Simulation summary

When arsenic on the sulfur site (site 2 of 2) in SeS in P2$_{1}$2$_{1}$2$_{1}$, #19 (1 out of 16) is calculated with rVV10, the net magnetic moment of the simulation cell (spin only) is 1 Bohr magnetons and the maximum site-projected spin moment is 0.222 Bohr magnetons.
We ran HSE06 on Cd$_{4}$Hf$_{3}$SnO$_{12}$ in P-1, #2 and found that its calculated band-gap energy is 3.75 eV.
We ran HSE06 on CdHg$_{2}$SeTe$_{2}$(010) surface in Cmc2$_{1}$, #36 (11.7 Å thick layer) and found that its ionization energy is 5.59 eV.
When BaNbP$_{2}$O$_{8}$ in P-3m1, #164 is calculated with LDA (remark: doubtful: it includes the strain energy of another functional's geometry), the ΔE$_{f}$ is -2.89 eV/atom.
When Ti substituting for Lu in scheelite-type LuVO4 in I41/a (1 in 4) is calculated with PBEsol, the net magnetic moment of the simulation cell (spin only) is 0.990 Bohr magnetons and the maximum site-projected spin moment is 0.254 Bohr magnetons.
We ran rVV10 on PdBiAs(001) surface in P2$_{1}$3, #198 (12.7 Å thick layer) (remark: doubtful: it includes the strain energy of another functional's geometry) and found that its surface energy per unit area is 0.79 J/m².
When Se substituting for B (9-fold site) in Nb3B4 in C2/m (1 in 20) is calculated with r²SCAN, the energy of substitution is 4.95 eV.
When FeBi$_{2}$ in I4/mcm, #140 is calculated with WC, the density of states within about 0.2 eV of the Fermi energy is 0.921 states/eV per atom, the spin polarization P close to the Fermi level is -62.62 % and the maximum site-projected spin moment is 2.571 Bohr magnetons.
We ran PET-OMAD-S (machine-learned potential) on V$_{2}$W$_{6}$Sn in Immm, #71 and found that its v$_{t}$ (polycrystal) is 2.428 km s⁻¹ and its θ$_{D}$ from the mean sound velocity is 324.4 K.
When bismuth on the nickel site (site 1 of 2) in BaNi$_{4}$O$_{8}$ in R-3m, #166 (25% Bi-doped) is calculated with HSE06, the net magnetic moment of the simulation cell (spin only) is 3 Bohr magnetons and the maximum site-projected spin moment is 0.934 Bohr magnetons.
We ran PBEsol on MgNd$_{2}$Ni$_{2}$ in P4/mbm, #127 and found that its spin polarization P close to the Fermi level is 75.37 % and its maximum site-projected spin moment is 3.193 Bohr magnetons.
When a sheet of Ga2TeS is calculated with HSE06, the calculated band-gap energy is 2.31 eV.
We ran r²SCAN on niobium on the hafnium site in HfGaF$_{5}$ in C2/c, #15 (1 out of 4) (remark: doubtful: differences from other cells or methods may come from unequal k-meshes, smearings or other settings) and found that its maximum site-projected spin moment is 0.538 Bohr magnetons.
We ran PBEsol on a neutral Ir-on-Cu antisite in IrCo3Ag3Cu in P-4m2 (32-atom cell, from the pure elements) and found that its formation enthalpy is 0.19 eV.
When Mn$_{2}$SnF$_{6}$(11-20) surface in P-31m, #162 (11.1 Å thick layer) is calculated with r2SCAN+rVV10, the ionization energy is 5.44 eV.
We ran PBEsol on N substituting for S (site 3 of 3) in Sc8Se3S4 in C2/m (1 in 8) and found that its energy of substitution is 0.81 eV.